r2SCAN+rVV10 predicts that a CuInP2S6-type monolayer of CuInP2S6 (at -2% biaxial strain, uniform polarization reversal at fixed lattice, starting with the dipole pointing up, s is the path length over all atoms) (remark: not checked against measurements) has a height of the mobile cation above the layer's middle at s = 0.24 Å of 1.13 Å, a height of the mobile cation above the layer's middle at s = 0.48 Å of 0.90 Å, a height of the mobile cation above the layer's middle at s = 0.71 Å of 0.68 Å, a height of the mobile cation above the layer's middle at s = 0.95 Å of 0.46 Å, a height of the mobile cation above the layer's middle at s = 1.17 Å of 0.24 Å and a height of the mobile cation above the layer's middle at s = 1.43 Å of 0.00 Å.

rev-vdW-DF2 gives the reaction C6H6* → cyclo[CCHCHCHCHCH]* + H* on Ni(111) (remark: not checked against measurements) a reaction energy E_rxn, non-interacting separate adsorbates of 0.74 eV.

r2SCAN+rVV10 gives the reaction C6H4N3* + H* → benzotriazole at a full inhibitor layer of benzotriazole (bound by benzotriazole + OH* → C6H4N3* + H2O; 2.1 per nm²) on amorphous SiO₂ with 4.1 OH/nm² (1.45 nm² periodic slab model) (remark: one patch of a glass that a learned potential made; the slab has a lower form) a length of the new O-Si bond in the product of 1.67 Å.

optB88-vdW//rev-vdW-DF2 predicts that the reaction C2H2* → 2 CH* on Ru/Si-terminated CsCl-type RuSi(110) (remark: not checked against measurements) has a reaction energy E_rxn, non-interacting separate adsorbates of 0.45 eV.